First-principles data

According to r2SCAN+rVV10, a short-circuited W(110)/HfO$_2$(100)/W(110) capacitor with a tetragonal (P42/nmc) film (8 cation planes thick, clamped to the polar phase's lattice, pseudocubic indices, fourfold axis in the plane along the polar phase's long axis, bcc W strained to fit the film, abrupt single-domain model) (remark: not checked against measurements) has an E − E$_{polar}$ for the same capacitor stack of 87 meV per formula unit and a part of the energy relative to the polar capacitor that comes from the two interfaces and the field of -0.03 J/m².

At the r2SCAN-D4//PBE0-D3(BJ) level, the gas-phase reaction AlH2(dmap) → AlH(CH3N(CH3)CH2CH(CH2)O) + H2 (dmap: 1-dimethylamino-2-propoxide) (remark: not checked against measurements) shows a 298 K enthalpy of reaction of 130.7 kJ mol⁻¹.

According to ωB97M-V//r2SCAN+rVV10, the reaction O-H* + Sn(tBu)(NMe2)3 → O-Sn(tBu)(NMe2)2* + HNMe2 (first ligand exchange) on β-Ga$_2$O$_3$(010), hydroxylated, terminal OH 5.8 nm⁻², bridging OH 5.8 nm⁻² (1.37 nm² cell) (remark: not checked against measurements; includes a rearrangement after desorption; other bonds change too) has an energy of desorption of the gaseous product of 0.06 eV.

At the PBEsol + Kubo-Greenwood level, randomly placed P atoms on Si sites in NiSi2 (space group Fm-3m) (2.9 per 100 lattice sites, or 4% of the Si sites, atoms at rest, averaged over directions) (remark: not checked against measurements; the extrapolation to zero broadening is over 20% unsure) shows an electrical resistivity in the T → 0 limit of 16.0 μΩ cm and a specific residual resistivity of the defects ρ$_0$/c of 5.5 μΩ cm per % of sites.